Computed values

CuO [P4<sub>2</sub>/mmc]; r2SCAN; shortest Cu–O bond length 1.94 Å
rutile SnO2 [P42/mnm], In on Sn's site next to Zn on Sn's site; HSE06 (remark: the host may rearrange around In_Sn–Zn_Sn(-1)); total magnetic moment in charge state -1 0 Bohr magnetons
monoclinic ZrO2 [P21/c], Au on Zr's site; HSE06; (+/-) CTL above the VBM 1.34 eV; (+/-) CTL below the CBM 3.92 eV; (-/2-) CTL above the VBM 3.25 eV; (-/2-) CTL below the CBM 2.01 eV; (2-/3-) CTL above the VBM 3.69 eV; (2-/3-) CTL below the CBM 1.56 eV
NdMn<sub>2</sub>Si<sub>2</sub>(001) surface [I4/mmm], outermost layer half a plane of Nd, subsurface Si; r2SCAN (remark: 4f moments left out); magnetic moment within the atomic spheres of the uppermost Mn atoms 3.53 Bohr magnetons
CoSeO4·5H2O [P-1, No. 2], (011) face, outermost layer O (out of OH2), subsurface 2 H (out of OH2) and H; r2SCAN+U+rVV10; out-of-plane displacement of outer oxygen atoms (positive away from the slab centre) -0.14 Å
Li<sub>3</sub>P<sub>7</sub> [P2<sub>1</sub>2<sub>1</sub>2<sub>1</sub>], point defect C<sub>P</sub>, site at 0.03 0.93 0.23, multiplicity 4, Wyckoff letter a; r2SCAN with HSE06 band edges; (+/0) CTL above the VBM 0.47 eV; (+/0) CTL below the CBM 2.07 eV; (0/-) CTL above the VBM 0.63 eV; (0/-) CTL below the CBM 1.91 eV
Ba4Hf3O10 [I4/mmm], Ba vacancy, site 4e at 0 0 0.3; r2SCAN with HSE06 band edges (remark: further charges may be stable); ZPL of the conduction-band-to-defect transition (initial charge state -1) 4.32 eV; E<sub>rel</sub> (e⁻ capture at q = -1) 1.25 eV; average vibrational quantum for electron capture by a centre of charge -1 47 meV; Huang–Rhys factor (lower bound) for electron capture in the -1 charge state 26.4; classical activation energy for non-radiative electron capture by a centre of charge -1 1.88 eV; peak photon energy emitted if electron capture by the -1 charge state is radiative 3.07 eV
Sn<sub>5</sub>O<sub>2</sub>(PO<sub>4</sub>)<sub>2</sub>(010) surface [P-1], outermost layer O, subsurface O and 2 Sn; r2SCAN; mean tensile surface stress (τ<sub>11</sub> + τ<sub>22</sub>)/2 0.1 N/m
CuScSb<sub>2</sub>S<sub>5</sub> [Cmc2<sub>1</sub>], point defect V<sub>S</sub>, site at 0 0.15 0.43, multiplicity 4, Wyckoff letter a; r2SCAN+rVV10 with HSE06 band edges (remark: further charges may be stable); zero-phonon energy for hole capture at a centre of charge +1 0.90 eV; Franck–Condon relaxation energy on hole trapping by the +1 charge state 0.62 eV; average phonon energy ⟨ħω⟩ for hole trapping at a defect of charge +1 18 meV; S (Huang–Rhys, lower bound) for h⁺ capture at q = +1 34.2; classical hole capture barrier (q = +1) 0.03 eV
ScIr<sub>3</sub>B<sub>4</sub> [P6<sub>3</sub>/m], neutral point defect V<sub>B</sub>, Wyckoff position 2b (0, 0, 0), in the B-rich limit; r2SCAN; E<sub>f</sub> 0.9 eV
orthorhombic LaFeO<sub>3</sub>(001) surface [Pnma], outermost layer 2 O, subsurface O; r2SCAN+U; surface energy per unit area 1.3 J/m^2
cristobalite-type BPO4 [I-4], Al on B's site, in the growth that favours it most; r2SCAN with HSE06 band edges; E<sub>form</sub> at the VBM (q = 0) 0.59 eV; E<sub>form</sub> at the VBM (q = -1) 9.21 eV; E<sub>form</sub> at the VBM (q = -2) 16.91 eV
C<sub>28</sub>H<sub>28</sub>Br<sub>2</sub>Cd<sub>2</sub>N<sub>4</sub>O<sub>10</sub>(011) surface [P-1], outermost layer H, subsurface H and H; r2SCAN+rVV10; mean tensile surface stress (τ<sub>11</sub> + τ<sub>22</sub>)/2 0.0 N/m
Mg<sub>2</sub>CdS<sub>3</sub> [Fdd2], point defect S<sub>i</sub>, optimal growth conditions for forming the defect; r2SCAN with HSE06 band edges; E<sub>form</sub> at the VBM (q = +4) 0.50 eV; E<sub>form</sub> at the VBM (q = +3) 0.41 eV; E<sub>form</sub> at the VBM (q = +2) 0.29 eV; E<sub>form</sub> at the VBM (q = +1) 0.76 eV; E<sub>form</sub> at the VBM (q = 0) 1.41 eV; E<sub>form</sub> at the VBM (q = -2) 8.04 eV
A-La<sub>2</sub>O<sub>3</sub>, Y<sub>La</sub>-Y<sub>La</sub> complex; HSE06; total magnetic moment in charge state +1 1 Bohr magnetons; total magnetic moment in charge state 0 0 Bohr magnetons; total magnetic moment in charge state -1 1 Bohr magnetons
CaMg2N2 [P-3m1], Ca vacancy, in the growth that favours it most; r2SCAN with HSE06 band edges (remark: further charges may be stable); E<sub>form</sub> at the VBM (q = -1) 5.28 eV; E<sub>form</sub> at the VBM (q = -2) 5.99 eV